CoSi2 [Fm-3m, #225], randomly located oxygen interstitial defects (O_i), N_defects/N_sites = 5.8/100 by PBEsol (remark: not fully relaxed) => N(E_F) 0.27 states/(eV atom)